{"formula": "interstitial Cl in amorphous In-Zn oxide (In:Zn = 1:1)", "xc": "DD-PBE0", "remark": "a learned potential made the glass; not checked against measurements; a lower hop is often missed; one hop doesn't show how mobile it is", "std. dev. over sites of the minimum single-hop Cl migration energy, charge state -1 [eV]": 0.69}
{"formula": "V_O in amorphous In-Y-O (In:Y = 5:1 at. ratio)", "xc": "HISS", "remark": "a learned potential made the glass; not checked against measurements", "standard deviation over sites of the lowest single-hop vacancy migration barrier, charge +2 [eV]": 0.41}
{"formula": "a-Al-Sn-Zn-O (Al:Sn:Zn = 1:2:4) containing an H_i defect", "xc": "HISS", "remark": "a learned potential made the glass; not checked against measurements", "SD over sites of the lowest one-hop proton transfer barrier to another O, charge state +1 [eV]": 0.29}
{"formula": "interstitial H in amorphous In-Al-Zn oxide (In:Al:Zn = 3:1:2)", "xc": "DD-PBE0", "remark": "a learned potential made the glass; not checked against measurements", "SD over sites of the lowest one-hop proton transfer barrier to another O, charge state +1 [eV]": 0.31}
{"formula": "H_i in a-In-Sn-O (In:Sn = 5:1)", "xc": "DD-PBE0", "remark": "a learned potential made the glass; not checked against measurements", "SD over sites of the lowest one-hop proton transfer barrier to another O, charge state +1 [eV]": 0.17}
{"formula": "O-vacancy defect in amorphous SnO2", "xc": "r²SCAN", "remark": "a learned potential made the glass; not checked against measurements", "standard deviation over sites of the lowest single-hop vacancy migration barrier, charge +2 [eV]": 0.42}
{"formula": "a-In-Sn-Zn-O (In:Sn:Zn = 1:1:1) containing an H_i defect", "xc": "r²SCAN", "remark": "a learned potential made the glass; not checked against measurements", "SD over sites of the lowest one-hop proton transfer barrier to another O, charge state +1 [eV]": 0.26}
{"formula": "fluorine interstitial in low-density a-InGaZnO4 with a density of 4.75 g cm⁻³", "xc": "r²SCAN", "remark": "a learned potential made the glass; not checked against measurements; a lower hop is often missed; one hop doesn't show how mobile it is", "std. dev. over sites of the minimum single-hop F migration energy, charge state -1 [eV]": 0.41}
{"formula": "F_i in a-In-Zn-O (In:Zn = 5:1)", "xc": "HISS", "remark": "a learned potential made the glass; not checked against measurements; a lower hop is often missed; one hop doesn't show how mobile it is", "std. dev. over sites of the minimum single-hop F migration energy, charge state -1 [eV]": 0.54}
{"formula": "H_i in a-Sn-Zn-O (Sn:Zn = 2:1)", "xc": "DD-PBE0", "remark": "a learned potential made the glass; not checked against measurements", "SD over sites of the lowest one-hop proton transfer barrier to another O, charge state +1 [eV]": 0.16}
{"formula": "interstitial H in amorphous In-Si-Zn oxide (In:Si:Zn = 3:1:2)", "xc": "DD-PBE0", "remark": "a learned potential made the glass; not checked against measurements", "SD over sites of the lowest one-hop proton transfer barrier to another O, charge state +1 [eV]": 0.24}
{"formula": "a-In-Ga-Zn-O (In:Ga:Zn = 3:2:1) containing an O_i defect", "xc": "HSE06 (relaxed in HSE06)", "remark": "a learned potential made the glass; not checked against measurements; it may sooner change its charge at some sites; a lower hop is often missed", "standard deviation over sites of the lowest single-hop barrier (charge -2, the spare oxide ion moves on) [eV]": 0.21}
{"formula": "H_i in a-In-Mg-O (In:Mg = 5:1)", "xc": "HSE06 (relaxed in HSE06)", "remark": "a learned potential made the glass; not checked against measurements", "SD over sites of the lowest one-hop proton transfer barrier to another O, charge state +1 [eV]": 0.17}
{"formula": "fluorine interstitial in a-Ga2O3", "xc": "HSE06", "remark": "a learned potential made the glass; not checked against measurements; a lower hop is often missed; one hop doesn't show how mobile it is", "std. dev. over sites of the minimum single-hop F migration energy, charge state -1 [eV]": 0.46}